At the DD-PBE0 on HSE06 geometries level, Os on Ga's site in wurtzite GaN (P63mc) (charge +2, spin 1/2, about Cs symmetry, nucleus: Os with 4 N at 1.88 to 1.96 Å, part of the defect and with the most spin) (remark: transition-metal guests' couplings missed their lab check; the orbital term is left out, and may be large; the isotropic part lacks core polarization) shows an axial part b of the ¹⁸⁹Os hyperfine interaction (A∥ = a_iso + 2b) of -68.9 MHz. According to r²SCAN on HSE06 geometries, osmium incorporated on the silicon sublattice in beta-silicon nitride (charge +2, spin 1, about Cs symmetry, nucleus: Os with 4 N at 1.81 to 1.89 Å, part of the defect and with the most spin) (remark: transition-metal guests' couplings missed their lab check; the ground state is unsure; the orbital term is left out, and may be large; the isotropic part lacks core polarization; in a test radical the isotropic part was over 25% off the all-electron value) has an axial part b of the ¹⁸⁹Os hyperfine interaction (A∥ = a_iso + 2b) of -17.6 MHz. At the r²SCAN on HSE06 geometries level, osmium incorporated on the silicon sublattice in α-quartz silica (P3221) (charge -1, spin 3/2, about C2 symmetry, nucleus: Os with 4 O at 1.93 to 1.94 Å, part of the defect and with the most spin) (remark: transition-metal guests' couplings missed their lab check; the orbital term is left out, and may be large; the isotropic part lacks core polarization; in a test radical the isotropic part was over 25% off the all-electron value) shows an axial part b of the ¹⁸⁹Os hyperfine interaction (A∥ = a_iso + 2b) of -10.9 MHz. According to r²SCAN on HSE06 geometries, osmium incorporated on the aluminum sublattice in aluminum nitride (charge -2, spin 3/2, about C3v symmetry, nucleus: Os with 4 N at 2.10 to 2.21 Å, part of the defect and with the most spin) (remark: transition-metal guests' couplings missed their lab check; the orbital term is left out, and may be large; the isotropic part lacks core polarization; in a test radical the isotropic part was over 25% off the all-electron value) has an axial part b of the ¹⁸⁹Os hyperfine interaction (A∥ = a_iso + 2b) of 7.09 MHz. At the HSE06 level, osmium incorporated on the gallium sublattice in gallium arsenide (charge 0, spin 1/2, about C3v symmetry, nucleus: Os with 4 As at 2.38 to 2.40 Å, part of the defect and with the most spin) (remark: transition-metal guests' couplings missed their lab check; sensitive to the k-mesh; the orbital term is left out, and may be large; the isotropic part lacks core polarization; in a test radical the isotropic part was over 25% off the all-electron value) shows an axial part b of the ¹⁸⁹Os hyperfine interaction (A∥ = a_iso + 2b) of 85.7 MHz.